Calculated properties

- the reaction MoO(NH3)Cl4* → MoO(NH3)Cl3* + Cl* on Mo/N-terminated β-Mo2N(001): RPBE//rev-vdW-DF2 activation barrier relative to the adsorbed reactant 1.13 eV
- the reaction HCN* → CH* + N* on Al/Sc-terminated Al3Sc(111): optB88-vdW//rev-vdW-DF2 (remark: the same calculation in rev-vdW-DF2 missed its lab check) activation barrier relative to the adsorbed reactant 0.53 eV, transition-state energy relative to the gas-phase reactant -1.28 eV